Computed values

r2SCAN+rVV10 predicts that S-site N (next to 3 Hf) in HfS₂Se₂Sn in P3m1 (1 in 8) (remark: doubtful) has a computed widest band gap in the vicinity of the Fermi level of 0.693 eV.

revPBE+D3(BJ) predicts that a neutral Te vacancy in ordered SnS₀.₅SeTe₀.₅ in P3m1 (24-atom cell) has a density of states within about 0.4 eV of the Fermi energy of 0.302 states/eV per atom.

AM05 predicts that Sn-site Sb in ordered Sn₀.₁₂₅Ge₀.₆₂₅Si₀.₂₅ in P3m1 (1 in 4) (remark: doubtful: it includes the strain energy of another functional's geometry) has a substitution energy E_sub of 0.5 eV.

rev-vdW-DF2 gives B11 AgZr(001) in P4/nmm (13.1 Å film) a density of states within about 0.2 eV of the Fermi energy of 1.053 states/eV per atom.